Simulation summary

| Compound | Case | Method | Remark | ¹⁷O quadrupole coupling constant (C_Q) [MHz] |
|---|---|---|---|---|
| InGaZnO$_4$ (amorphous, low density, 4.75 g/cm³) | O atom (bonded to 1 In and 2 Ga; to 2 In and 2 Ga without the defect; 3.39 Å from the defect) at an O vacancy holding one H (charge -1; as H on metal; the missing O was bonded to 1 In, 1 Ga and 1 Zn; nearest metals In at 2.0 Å, Zn at 2.0 Å, Ga at 2.0 Å, Ga at 3.0 Å and Zn at 3.7 Å) | HSE06 on r2SCAN geometries | such values missed their lab check; a learned potential made the glass; it may ionize in a larger cell; metals trap two of the electrons, and in HSE06 such forms are almost never as stable as charge +1 | 5.01 |